| Formula | Case | Method | Remark | Result |
|---|---|---|---|---|
| Sn at the Cu(111)/Ta-terminated rock-salt TaN(111) coincidence interface | solute replacing the most compressed Cu atom, one per 0.72 nm², 13:9 surface-cell coincidence, 13.9° rotation, strain on TaN -2.3% and -2.3% | r²SCAN | not checked against measurements; an idealized interface, with no sites tried inside the TaN; the partner has distorted | segregation energy from a substitutional site in bulk Cu (negative if bound) 0.62 eV |
| In solute at the Σ5(310)[001] STGB in fcc Cu | solute replacing Cu at 2.1 Å from the GB plane, coverage of 1 atom per 0.81 nm² | r²SCAN | this method missed its lab check | segregation energy from a substitutional site in bulk Cu (negative if bound) -0.29 eV |
| Mg at the coincidence boundary between Cu (111) and Ti (0001) | Γ = 1/0.66 atoms/nm², 4:3 interface supercell, twisted by 30°, Ti lattice strained -0.6% and -0.6% | RPBE | not checked against measurements; an idealized interface, with no sites tried inside the Ti | segregation energy from a substitutional site in bulk Cu (negative if bound) (most stable site) -0.05 eV |
| Co at the coincidence interface of Cu(001) with TiN(001) | one solute atom per 0.83 nm², matched at 13:9 surface cells, rotated by 33.7°, TiN strained by 1.5% and 1.5% | r²SCAN | not checked against measurements; an idealized interface, with no sites tried inside the TiN | segregation energy from a substitutional site in bulk Cu (negative if bound) (most stable site) -0.39 eV |
| Sn-doped Cu(111)/bcc Ta(110) coincidence interface | Γ = 1/0.78 atoms/nm², 14:10 interface supercell, twisted by 10.2°, Ta lattice strained 3.1% and -2.7% | r²SCAN | not checked against measurements; an idealized interface, with no sites tried inside the Ta | segregation energy from a substitutional site in bulk Cu (negative if bound) (most stable site) -0.49 eV |